{"formula": "Σ27 (115)[1-10] symmetric tilt grain boundary in bcc Ta", "xc": "PBEsol", "remark": "not checked against measurements; may depend on the cell's size", "W_sep [J/m^2]": 4.43}